DFT results

Ba2Ru2AsPF2 (Imma) was studied in PET-MAD-S 1.6 (machine-learned potential), where its enthalpy of formation equals -2.18 eV per atom. Sc3Rh2PdGa3 (P-62m) was studied in optB88-vdW (remark: doubtful: it includes the strain energy of another functional's geometry), where its enthalpy of formation equals -0.89 eV per atom. Within r2SCAN, La3YLu4O12 (Pm) (remark: doubtful: it includes the strain energy of another functional's geometry) is found to have an enthalpy of formation of -3.83 eV per atom. Y3Sc7 (C2/m) was studied in LDA (remark: doubtful: it includes the strain energy of another functional's geometry), where its enthalpy of formation equals 0.09 eV per atom. Within PBEsol, C14 TiZn2 (P63/mmc) is found to have an enthalpy of formation of -0.22 eV per atom. Within MS1, Ba4SbBiO (I4mm) (remark: doubtful: it includes the strain energy of another functional's geometry) is found to have an enthalpy of formation of -1.60 eV per atom. Within PBEsol, K2LiAgTiS4 (P1) is found to have an enthalpy of formation of -1.08 eV per atom. Within LDA, CaZnOS (P6_3mc) (remark: doubtful: it includes the strain energy of another functional's geometry) is found to have an enthalpy of formation of -2.06 eV per atom. ordered Mg0.8Zn0.2S0.2Te0.2Se0.6 (P1) was studied in SevenNet-l3i5 (machine-learned potential), where its enthalpy of formation equals -1.08 eV per atom. Within WC, BaLaPd2Sb2 (P-3m1) (remark: doubtful: it includes the strain energy of another functional's geometry) is found to have an enthalpy of formation of -1.04 eV per atom. Within HSE06, Be2Zn2TeS3 (Cm) (remark: doubtful: it includes the strain energy of another functional's geometry) is found to have an enthalpy of formation of -0.77 eV per atom. CdSnBi2 (I-42d) was studied in mBEEF (remark: doubtful: it includes the strain energy of another functional's geometry), where its enthalpy of formation equals 0.01 eV per atom. Au2Ag3Cu2 (Cmmm) was studied in HSE06 (remark: doubtful: it includes the strain energy of another functional's geometry), where its enthalpy of formation equals -0.03 eV per atom. ordered CuS0.5Te0.5 (I-42d) was studied in r2SCAN (remark: doubtful: it includes the strain energy of another functional's geometry), where its enthalpy of formation equals -0.18 eV per atom. NaOsOCl4 (C2/m) was studied in optB88-vdW (remark: doubtful: it includes the strain energy of another functional's geometry), where its enthalpy of formation equals -1.26 eV per atom. TiCuSb (I4/mmm) was studied in HSE06 (remark: doubtful: it includes the strain energy of another functional's geometry), where its enthalpy of formation equals -0.29 eV per atom. Ge3C (R-3m) was studied in r2SCAN+D3(BJ)-ATM, where its enthalpy of formation equals 0.55 eV per atom. Pd6HfGe4 (P-6m2) was studied in WC (remark: doubtful: it includes the strain energy of another functional's geometry), where its enthalpy of formation equals -0.55 eV per atom. WO2Cl2 (Cc) was studied in r2SCAN+rVV10, where its enthalpy of formation equals -1.82 eV per atom. In experiments on WO2Cl2 (phase not stated), the formation enthalpy is -780 kJ/mol (298 K). Within r2SCAN, Zr2TiPdNi3P4 (Pm) is found to have an enthalpy of formation of -1.02 eV per atom. Within PET-OMat-S (machine-learned potential), Mn2Fe5 (P-1) is found to have an enthalpy of formation of 0.05 eV per atom. Within PET-MAD-S 1.6 (machine-learned potential), IrRhAl6 (C2/m) is found to have an enthalpy of formation of -0.73 eV per atom. ordered PbS0.5Se0.5 (Cmmm) was studied in PBEsol, where its enthalpy of formation equals -0.55 eV per atom. Ti3Nb2Al2 (R-3m) was studied in AM05 (remark: doubtful: it includes the strain energy of another functional's geometry), where its enthalpy of formation equals -0.23 eV per atom.